r2SCAN shifted to the HSE06 gap predicts that Sr$_3$Cu$_2$Sc$_2$O$_5$Se$_2$ [I4/mmm] has a refractive index at long wavelengths of 2.27, an electronic permittivity of 5.15, a refractive index at 589 nm of 2.38, a birefringence at long wavelengths of 0.029, a birefringence at 589 nm of 0.048 and a Abbe number of 13.